Computed values

trigonal ZrSeS in P3m1, trigonal, carriers: electrons
functional: HSE06 with spin-orbit coupling where it matters, at 300 K
conduction-band DOS effective mass from HSE06: 2.06 m_e